Simulation summary

TaVC (Pnma) (partner: sapphire(0001)) was studied in r²SCAN, where its Wad on α-Al2O3(0001) (r2SCAN) equals 1.92 J/m^2, its r2SCAN ratio of work of adhesion on sapphire(0001) to work of cohesion equals 0.28 and its excess energy per unit area of the interface with (0001)-oriented sapphire at the r²SCAN level equals 3.38 J/m^2. CoPt(001) on top of SrO(100) was studied in r2SCAN+rVV10 (remark: this method failed a lab check: work of separation), where its work of separation W_sep equals 1.09 J/m^2.